DFT results

At the r2SCAN+rVV10 with HSE06 band edges level, W_{i} in zinc-blende InP (F-43m) (optimal growth conditions for doping, W at -0.16 eV on a chemical-potential scale where the pure element is 0) (remark: a lower state may be missing; not checked against measurements) shows a formation energy in the +3 charge state with the Fermi level at the valence band maximum of 3.22 eV, a formation energy in the +2 charge state with the Fermi level at the valence band maximum of 3.66 eV, a formation energy in the +1 charge state with the Fermi level at the valence band maximum of 4.52 eV and a formation energy ΔEf with the Fermi level at the center of the bandgap of 5.07 eV.
At the r2SCAN+rVV10 level, the reaction C3H7Cl2Si* + H2 → C3H8Cl2Si + H* at a full inhibitor layer of trichloro(propyl)silane (bound by Si(nPr)Cl3 + H* → SiC3H7Cl2* + HCl; 2.7 per nm²) on amorphous Al2O3 with 7.2 OH per 100 Å² of surface (simulation cell cross-section 1.11 nm²) (remark: one patch of a glass that a learned potential made; other bonds change too; the slab has a lower form) shows a H-O distance of the bond formed in the reaction, in the product geometry of 0.96 Å.